Calculated properties

epsilon-titanium monoxide, +1.5% biaxial strain parallel to (0001) by GFN1-xTB (tight binding) => computed bandgap 0.00 eV
monoclinic BaCaV2O7 (C2) by r²SCAN+D3(BJ)-ATM => hole effective mass (harmonic mean over directions) 3.990 m_e
Y3Cr5O12 (Ia-3d) by SevenNet-0 (machine-learned potential) => longitudinal sound velocity v_l (polycrystalline) 6.200 km s⁻¹, polycrystalline shear wave velocity 2.894 km s⁻¹, Debye temperature Θ_D from the average sound velocity 421.7 K
cubic PoSe3 (Im-3m) by MS0 => V/N 25.4 A^3/atom
ZrTa3C2 (C2/m) by SCAN (remark: doubtful: it includes the strain energy of another functional's geometry) => formation energy from the elements -0.60 eV atom⁻¹
tetragonal ordered Ge0.9Sn0.1 (I-4), -1.6% biaxial strain parallel to (001) by DFT (PBEsol) => density of electronic states g(E) within roughly 0.2 eV on either side of the Fermi level 0.015 states/eV per atom, E(ε) − E(0) 4.685 meV/atom, mean biaxial stress (tension positive) -1.962 GPa
tetragonal WGe (P4/nmm) by DFT (PBEsol) (remark: doubtful: differences from other cells or methods may come from unequal k-meshes, smearings or other settings) => elastic modulus C44 191.4 GPa
1T-hafnium diselenide (P-3m1), +3% uniaxial deformation along [0001] by vdW-DF2 => V/N 28.9 A^3/atom
tetragonal ScMn2Al5 (I4/mmm) by SOGGA11 => net spin moment 0.00 Bohr magnetons per atom
rhombohedral CdInAsS (R3m) by PET-MAD-S 1.6 (machine-learned potential) => elastic modulus C44 17.45 GPa, Poisson's ratio ν_H in the Hill approximation 0.341, longitudinal sound velocity v_l (polycrystalline) 4.024 km s⁻¹, polycrystalline shear wave velocity 1.979 km s⁻¹, Debye temperature Θ_D from the average sound velocity 220.5 K
orthorhombic CuAgAl2Te4 (Aem2) by vdW-DF3-opt1 (remark: doubtful: it includes the strain energy of another functional's geometry) => energy relative to the I-4 ordering 35.52 meV/atom
monoclinic Ag3Pd2Sn (C2), pressurized to 10 GPa by hybrid DFT (HSE06) => computed bandgap 0.00 eV